* EtNH2 adsorbed on Ru(0001), with a full layer of H in fcc hollows, coverage 0.99 per nm², intact: vdW-DF2 (remark: not checked against measurements) adsorption energy (negative if bound) -0.40 eV
* Cu(dmap)2 adsorbed on Al-terminated θ-CuAl2(001) precovered with 21.9 Cu per nm², 1.83 nm² cell, dmap: 1-dimethylamino-2-propoxide: r2SCAN+rVV10//rev-vdW-DF2 (remark: the same calculation in rev-vdW-DF2 missed its lab check on clean surfaces; the surface itself rearranges; a bond is so stretched that an adsorbate may be little more than its pieces; the layer has a lower arrangement that the search missed; the layer is metastable) adsorption energy (negative if bound) -4.79 eV